Computed values

combined attack of H₃PO₄(aq) and H₃O⁺(aq) that cleaves the Si–N bond in silicon nitride modeled as the cluster Si(NH₂)₂F-N(SiH₃)₂, with 3 extra water molecules treated explicitly, 1 mol L⁻¹ preassembled etchant, via an associative pathway / ωB97M-V/SMD//B3LYP-D4 (remark: this method missed its lab check; probably overstates the barrier, as another protonated group would leave first; ωB97M-V's Si-N barriers are far below those from measured etch rates) / contribution of the gas-phase electronic energy to Δ‡G at T = 25 °C: 90.5 kJ/mol / continuum solvation contribution to the Gibbs energy of activation at 25 °C: -55.3 kJ/mol / ΔZPE term of the free-energy barrier ΔG‡ at 25 °C: -8.4 kJ/mol / ΔH‡_thermal (25 °C, excl. ZPE): -5.3 kJ/mol / entropy correction (-TΔS) to the Gibbs activation energy at 25 °C: 11.0 kJ/mol
aqueous cleavage of the Si-O bond of Si(OH)2-O in the ring Si(OH)2O(SiH2O)2 (a cluster model of strained SiO2) by HO2⁻ (keeping its O-O bond), plus 3 explicit H2O, etchant conc. 1 M, proceeding associatively / ωB97M-V/SMD//B3LYP-D4 (remark: this method missed its lab check) / contribution of the gas-phase electronic energy to Δ‡G at T = 25 °C: 53.7 kJ/mol / continuum solvation contribution to the Gibbs energy of activation at 25 °C: -4.4 kJ/mol / ΔZPE term of the free-energy barrier ΔG‡ at 25 °C: -1.7 kJ/mol / ΔH‡_thermal (25 °C, excl. ZPE): -1.9 kJ/mol / entropy correction (-TΔS) to the Gibbs activation energy at 25 °C: 5.8 kJ/mol
the aqueous oxidation of the Ge-Si bond of Ge(SiH3)3-SiH3 (a cluster model of SiGe) by H2O2 with F⁻, 3 further explicit waters, etchant at 1 mol/L, its parts already together, multistep oxidation / ωB97M-V/SMD//B3LYP-D4 (remark: this method missed its lab check; ωB97M-V's barriers for Ge and SiGe are far above those from measured etch rates) / contribution of the gas-phase electronic energy to Δ‡G at T = 25 °C: -19.0 kJ/mol / continuum solvation contribution to the Gibbs energy of activation at 25 °C: 64.3 kJ/mol / ΔZPE term of the free-energy barrier ΔG‡ at 25 °C: -5.0 kJ/mol / ΔH‡_thermal (25 °C, excl. ZPE): 7.1 kJ/mol / entropy correction (-TΔS) to the Gibbs activation energy at 25 °C: 36.3 kJ/mol
F⁻-induced Si–O bond scission in the SiO₂ model cluster Si(OH)₂F-OSiH₃ in water, 1 additional explicit water molecule(s), etchant 1 mol/L, associative pathway / ωB97M-V/SMD//B3LYP-D4 (remark: this method missed its lab check; with so few waters the barrier may be far off) / contribution of the gas-phase electronic energy to Δ‡G at T = 25 °C: 27.0 kJ/mol / continuum solvation contribution to the Gibbs energy of activation at 25 °C: 37.2 kJ/mol / ΔZPE term of the free-energy barrier ΔG‡ at 25 °C: -2.8 kJ/mol / ΔH‡_thermal (25 °C, excl. ZPE): -3.4 kJ/mol / entropy correction (-TΔS) to the Gibbs activation energy at 25 °C: 6.1 kJ/mol
aqueous-phase hydrolysis of the Si-O linkage by water in the SiF₃-OSiH₃ cluster representing SiO₂, in neat water with 4 additional explicit waters, associative route / ωB97M-V/SMD//B3LYP-D4 (remark: this method missed its lab check) / contribution of the gas-phase electronic energy to Δ‡G at T = 25 °C: 5.4 kJ/mol / continuum solvation contribution to the Gibbs energy of activation at 25 °C: -26.0 kJ/mol / ΔZPE term of the free-energy barrier ΔG‡ at 25 °C: 3.8 kJ/mol / ΔH‡_thermal (25 °C, excl. ZPE): 0.1 kJ/mol / entropy correction (-TΔS) to the Gibbs activation energy at 25 °C: 49.2 kJ/mol
aqueous-phase scission of the silicon–nitrogen bond in Si(OH)₃-N(CH₃)SiH₃ (a molecular model for SiCN) by HF, plus 3 explicit H2O, etchant conc. 1 M, proceeding associatively / ωB97M-V/SMD//B3LYP-D4 (remark: this method missed its lab check; ωB97M-V's Si-N barriers are far below those from measured etch rates) / contribution of the gas-phase electronic energy to Δ‡G at T = 25 °C: -42.2 kJ/mol / continuum solvation contribution to the Gibbs energy of activation at 25 °C: 8.4 kJ/mol / ΔZPE term of the free-energy barrier ΔG‡ at 25 °C: 17.1 kJ/mol / ΔH‡_thermal (25 °C, excl. ZPE): -2.6 kJ/mol / entropy correction (-TΔS) to the Gibbs activation energy at 25 °C: 55.8 kJ/mol
the aqueous cleavage of the Si-Cl bond of Si(SiH3)3-Cl (a cluster model of silicon after a halogen's etch) by OH⁻, 3 further explicit waters, etchant at 1 mol/L, direct path with no adduct / ωB97M-V/SMD//B3LYP-D4 (remark: this method missed its lab check) / contribution of the gas-phase electronic energy to Δ‡G at T = 25 °C: -67.1 kJ/mol / continuum solvation contribution to the Gibbs energy of activation at 25 °C: 42.2 kJ/mol / ΔZPE term of the free-energy barrier ΔG‡ at 25 °C: 2.8 kJ/mol / ΔH‡_thermal (25 °C, excl. ZPE): -2.3 kJ/mol
wet-etch step in which water cleaves the Ti-O bond of TiF₃-OSi(OH)₃ (cluster model of Ti silicate), hydrolysis in pure water, 3 additional explicit water molecules / ωB97M-V/SMD//B3LYP-D4 (remark: this method missed its lab check; rough, as its top isn't a saddle; the metal has fewer neighbors than in many solids, so may react far more easily than its film; the metal may hold too few waters; ωB97M-V's barriers on metals are below measured ones; forms with a further bridge, which can be much lower, were left out) / contribution of the gas-phase electronic energy to Δ‡G at T = 25 °C: 56.3 kJ/mol / continuum solvation contribution to the Gibbs energy of activation at 25 °C: -2.8 kJ/mol / ΔZPE term of the free-energy barrier ΔG‡ at 25 °C: -9.8 kJ/mol / ΔH‡_thermal (25 °C, excl. ZPE): 2.3 kJ/mol / entropy correction (-TΔS) to the Gibbs activation energy at 25 °C: -6.3 kJ/mol
aqueous cleavage of the Ge-O bond of Ge(GeH3)3-OGeH3 (a cluster model of germanium's native oxide) by HF with H3O⁺, with 3 extra water molecules treated explicitly, 1 mol L⁻¹ preassembled etchant, via an associative pathway / ωB97M-V/SMD//B3LYP-D4 (remark: this method missed its lab check) / contribution of the gas-phase electronic energy to Δ‡G at T = 25 °C: -111.9 kJ/mol / continuum solvation contribution to the Gibbs energy of activation at 25 °C: 54.3 kJ/mol / ΔZPE term of the free-energy barrier ΔG‡ at 25 °C: 9.5 kJ/mol / ΔH‡_thermal (25 °C, excl. ZPE): 1.9 kJ/mol / entropy correction (-TΔS) to the Gibbs activation energy at 25 °C: 55.0 kJ/mol
aqueous cleavage of the Si-O bond of Si(OSiH3)2(O⁻)-OSiH3 (a cluster model of SiO2 in an alkali) by HF with H3O⁺, with 3 extra water molecules treated explicitly, 1 mol L⁻¹ preassembled etchant, via an associative pathway / ωB97M-V/SMD//B3LYP-D4 (remark: this method missed its lab check) / contribution of the gas-phase electronic energy to Δ‡G at T = 25 °C: 31.3 kJ/mol / continuum solvation contribution to the Gibbs energy of activation at 25 °C: -14.6 kJ/mol / ΔZPE term of the free-energy barrier ΔG‡ at 25 °C: 9.3 kJ/mol / ΔH‡_thermal (25 °C, excl. ZPE): -6.5 kJ/mol / entropy correction (-TΔS) to the Gibbs activation energy at 25 °C: 17.2 kJ/mol
the aqueous cleavage of the Zn-O bond of Zn(OH)(H2O)2-OZn(OH)(H2O)2 (a cluster model of an oxide of In, Ga, Zn or Sn, such as IGZO or ITO) by HCl, 3 further explicit waters, etchant at 1 mol/L, its parts already together, a path on which the metal first binds the new group / ωB97M-V/SMD//B3LYP-D4 (remark: this method missed its lab check; the metal has fewer neighbors than in many solids, so may react far more easily than its film; the metal may hold too few waters; ωB97M-V's barriers on metals are below measured ones; forms with a further bridge, which can be much lower, were left out) / contribution of the gas-phase electronic energy to Δ‡G at T = 25 °C: 17.1 kJ/mol / continuum solvation contribution to the Gibbs energy of activation at 25 °C: 18.5 kJ/mol / ΔZPE term of the free-energy barrier ΔG‡ at 25 °C: 2.8 kJ/mol / ΔH‡_thermal (25 °C, excl. ZPE): -3.8 kJ/mol / entropy correction (-TΔS) to the Gibbs activation energy at 25 °C: 7.7 kJ/mol
Si–Ge scission in SiGe by F⁻(aq) with NH₄⁺(aq) (cluster model: SiH(OH)₂-GeH₃), with 3 extra water molecules treated explicitly, 1 mol L⁻¹ preassembled etchant, via an associative pathway / ωB97M-V/SMD//B3LYP-D4 (remark: this method missed its lab check; ωB97M-V's barriers for Ge and SiGe are far above those from measured etch rates) / contribution of the gas-phase electronic energy to Δ‡G at T = 25 °C: -51.9 kJ/mol / continuum solvation contribution to the Gibbs energy of activation at 25 °C: 22.1 kJ/mol / ΔZPE term of the free-energy barrier ΔG‡ at 25 °C: 8.7 kJ/mol / ΔH‡_thermal (25 °C, excl. ZPE): -0.3 kJ/mol / entropy correction (-TΔS) to the Gibbs activation energy at 25 °C: 52.9 kJ/mol
HF₂⁻ + NH₄⁺ cleavage of SiF₃-H at its Si-H bond in water, with 3 extra water molecules treated explicitly, 1 mol L⁻¹ preassembled etchant, via an associative pathway / ωB97M-V/SMD//B3LYP-D4 (remark: this method missed its lab check; rough, as its top isn't a saddle) / contribution of the gas-phase electronic energy to Δ‡G at T = 25 °C: -3.4 kJ/mol / continuum solvation contribution to the Gibbs energy of activation at 25 °C: -14.0 kJ/mol / ΔZPE term of the free-energy barrier ΔG‡ at 25 °C: 4.1 kJ/mol / ΔH‡_thermal (25 °C, excl. ZPE): 2.5 kJ/mol / entropy correction (-TΔS) to the Gibbs activation energy at 25 °C: 42.6 kJ/mol
the aqueous oxidation of the Ge-Ge bond of Ge(OGeH3)3-GeH3 (a cluster model of germanium under its native oxide) by peracetic acid, 3 further explicit waters, etchant at 1 mol/L, multistep oxidation / ωB97M-V/SMD//B3LYP-D4 (remark: this method missed its lab check; B3LYP-D4 and ωB97M-V disagree, so the saddle may be misplaced; ωB97M-V's barriers for Ge and SiGe are far above those from measured etch rates) / contribution of the gas-phase electronic energy to Δ‡G at T = 25 °C: 65.7 kJ/mol / continuum solvation contribution to the Gibbs energy of activation at 25 °C: -22.7 kJ/mol / ΔZPE term of the free-energy barrier ΔG‡ at 25 °C: 2.3 kJ/mol / ΔH‡_thermal (25 °C, excl. ZPE): 0.0 kJ/mol / entropy correction (-TΔS) to the Gibbs activation energy at 25 °C: 60.5 kJ/mol
the aqueous oxidation of the Si-H bond of Si(SiH3)(OH)2-H (a cluster model of silicon) by H2SO5, 3 further explicit waters, etchant at 1 mol/L, its parts already together, multistep oxidation / ωB97M-V/SMD//B3LYP-D4 (remark: this method missed its lab check) / contribution of the gas-phase electronic energy to Δ‡G at T = 25 °C: 30.1 kJ/mol / continuum solvation contribution to the Gibbs energy of activation at 25 °C: 19.5 kJ/mol / ΔZPE term of the free-energy barrier ΔG‡ at 25 °C: -3.1 kJ/mol / ΔH‡_thermal (25 °C, excl. ZPE): 0.2 kJ/mol / entropy correction (-TΔS) to the Gibbs activation energy at 25 °C: 50.2 kJ/mol
aqueous cleavage of the Si-H bond of SiH-H on an edge of a ten-atom cage cut from silicon and capped with H, as on a (100) face (a cluster model of silicon) by water (helped by H3PO4), extra explicit H2O: 3, etchant: 1 mol/L, pathway: direct, no adduct / ωB97M-V/SMD//B3LYP-D4 (remark: this method missed its lab check) / contribution of the gas-phase electronic energy to Δ‡G at T = 25 °C: 87.8 kJ/mol / continuum solvation contribution to the Gibbs energy of activation at 25 °C: -0.9 kJ/mol / ΔZPE term of the free-energy barrier ΔG‡ at 25 °C: -4.1 kJ/mol / ΔH‡_thermal (25 °C, excl. ZPE): -0.3 kJ/mol / entropy correction (-TΔS) to the Gibbs activation energy at 25 °C: 58.8 kJ/mol
Si-N cleavage reaction in the SiN_x wet etch by aqueous H₃PO₄ (model cluster Si(OH)₃-NHSiH₃), 1 additional explicit water molecule(s), etchant 1 mol/L, associative pathway / ωB97M-V/SMD//B3LYP-D4 (remark: this method missed its lab check; ωB97M-V's Si-N barriers are far below those from measured etch rates) / contribution of the gas-phase electronic energy to Δ‡G at T = 25 °C: 3.0 kJ/mol / continuum solvation contribution to the Gibbs energy of activation at 25 °C: -40.4 kJ/mol / ΔZPE term of the free-energy barrier ΔG‡ at 25 °C: 15.7 kJ/mol / ΔH‡_thermal (25 °C, excl. ZPE): -4.0 kJ/mol / entropy correction (-TΔS) to the Gibbs activation energy at 25 °C: 60.0 kJ/mol
the aqueous oxidation of the Si-H bond of Si-H at a corner of a ten-atom cage cut from silicon and capped with H, as on a (111) face (a cluster model of silicon) by peracetic acid with HF, 3 further explicit waters, etchant at 1 mol/L, its parts already together, one-step oxidation / ωB97M-V/SMD//B3LYP-D4 (remark: this method missed its lab check) / contribution of the gas-phase electronic energy to Δ‡G at T = 25 °C: 92.5 kJ/mol / continuum solvation contribution to the Gibbs energy of activation at 25 °C: -5.4 kJ/mol / ΔZPE term of the free-energy barrier ΔG‡ at 25 °C: -5.7 kJ/mol / ΔH‡_thermal (25 °C, excl. ZPE): 3.4 kJ/mol / entropy correction (-TΔS) to the Gibbs activation energy at 25 °C: 50.0 kJ/mol
the aqueous cleavage of the Si-N bond of SiF3-NHSiH3 (a cluster model of silicon nitride) by HF2⁻, 6 further explicit waters, etchant at 1 mol/L, associative path / ωB97M-V/SMD//B3LYP-D4 (remark: this method missed its lab check; rough, as its top isn't a saddle; ωB97M-V's Si-N barriers are far below those from measured etch rates) / contribution of the gas-phase electronic energy to Δ‡G at T = 25 °C: -7.4 kJ/mol / continuum solvation contribution to the Gibbs energy of activation at 25 °C: -3.0 kJ/mol / ΔZPE term of the free-energy barrier ΔG‡ at 25 °C: 0.9 kJ/mol / ΔH‡_thermal (25 °C, excl. ZPE): 7.2 kJ/mol / entropy correction (-TΔS) to the Gibbs activation energy at 25 °C: 35.7 kJ/mol
aqueous-phase scission of the gallium–oxygen bond in GaF₂(H₂O)-OGa(OH)₂(H₂O) (a molecular model for Ga₂O₃) by H₃PO₄, pathway with the entering group first bound to the metal, at 1 M etchant with 3 more explicit waters / ωB97M-V/SMD//B3LYP-D4 (remark: this method missed its lab check; the metal has fewer neighbors than in many solids, so may react far more easily than its film; the metal may hold too few waters; ωB97M-V's barriers on metals are below measured ones; forms with a further bridge, which can be much lower, were left out) / contribution of the gas-phase electronic energy to Δ‡G at T = 25 °C: 34.8 kJ/mol / continuum solvation contribution to the Gibbs energy of activation at 25 °C: -5.1 kJ/mol / ΔZPE term of the free-energy barrier ΔG‡ at 25 °C: -1.9 kJ/mol / ΔH‡_thermal (25 °C, excl. ZPE): -3.4 kJ/mol
the aqueous cleavage of the Si-O bond of Si(CH3)(OH)2-OSi(OH)3 (a cluster model of a low-k organosilicate) by HF with H3PO4, 3 further explicit waters, etchant at 1 mol/L, its parts already together, associative path / ωB97M-V/SMD//B3LYP-D4 (remark: this method missed its lab check) / contribution of the gas-phase electronic energy to Δ‡G at T = 25 °C: -62.6 kJ/mol / continuum solvation contribution to the Gibbs energy of activation at 25 °C: 44.8 kJ/mol / ΔZPE term of the free-energy barrier ΔG‡ at 25 °C: 17.0 kJ/mol / ΔH‡_thermal (25 °C, excl. ZPE): -7.9 kJ/mol / entropy correction (-TΔS) to the Gibbs activation energy at 25 °C: 74.9 kJ/mol
aqueous-phase Si-O bond breaking of the silylated oxide or low-k film cluster model Si(CH₂CH₂CF₃)(CH₃)₂-OSiH₃ by H₃PO₄, extra explicit H2O: 3, etchant: 1 mol/L, pathway: direct, no adduct / ωB97M-V/SMD//B3LYP-D4 (remark: this method missed its lab check) / contribution of the gas-phase electronic energy to Δ‡G at T = 25 °C: -25.4 kJ/mol / continuum solvation contribution to the Gibbs energy of activation at 25 °C: 65.5 kJ/mol / ΔZPE term of the free-energy barrier ΔG‡ at 25 °C: 2.2 kJ/mol / ΔH‡_thermal (25 °C, excl. ZPE): -1.8 kJ/mol / entropy correction (-TΔS) to the Gibbs activation energy at 25 °C: 63.7 kJ/mol